monoclinic LaGaZn in No. 12 was studied in r²SCAN, where its electron-phonon coupling constant λ equals 0.298 and its electrons' mean free path at 300 K equals 7.344 nm. orthorhombic BaLi₂AlS₄ in No. 23 (in the BaAg₂AlS₄ lattice) was studied in GGA-PBEsol (remark: doubtful), where its electron-phonon coupling constant λ equals 0.969 and its electrons' mean free path at 300 K equals 1.578 nm.